We ran r²SCAN+rVV10 with HSE06 band edges on S on the O site (S_{O}) in AuSeO3Cl (P-1, triclinic) (2i, frac. coords. 0.09 0.0 0.68, atomic μ fixed by the host's decomposition phases) and found that its formation energy (EF = Eg/2) is 4.59 eV.
When a random solid solution of As0.267Ga0.733P (F-43m, cubic) is calculated with DFT-r2SCAN (remark: The cell didn't keep the structure that is given, since its atoms moved up to 0.9 Å from their sites and it was strained by 7%, so its values are those of a distorted form), the enthalpy of mixing is 11.2 meV atom⁻¹, the enthalpic interaction parameter is 0.115 eV per shared site, the crystal density is 4.03 g/cm3 and the relative volume of mixing ΔV_mix/V_Vegard is -0.9 %.
We ran DFT-HSE06 on barium zincate(0001) (P3121, trigonal) (outermost layer half a plane of Ba, subsurface O, from the bulk band edges) and found that its CBM depth below vacuum is 1.08 eV.
When F on the S site (F_{S}) in ordered MgSe0.5S0.5 (R-3m, rhombohedral) is calculated with DFT-HSE06 (remark: further charges may be stable), the transition level (1+/1-) above Ev is 2.81 eV and the transition level (1+/1-) below Ec is 0.09 eV.